Simulation summary

compound & space group & case & theory & volume per atom [Å^3/atom] \\
\hline
VTaMoC3 & P3m1 & - & SevenNet-l3i5 (machine-learned potential) & 10.3 \\
PbCdSSe & #160 & - & BLYP & 31.5 \\
GdPdPb2 & #63 & - & PBE+U & 26.3 \\
ordered InSe0.5S0.5 & #187 & biaxially strained by -0.8% in the (0001) plane & SevenNet-l3i5+D3(BJ) (machine-learned potential) & 27.8 \\